Calculated properties

vdW-DF-cx predicts that Ru has an electronic DOS in a window of about ±0.2 eV centered on the Fermi energy of 0.818 states/eV per atom and an average Fermi velocity of 6.435 10⁵ m/s.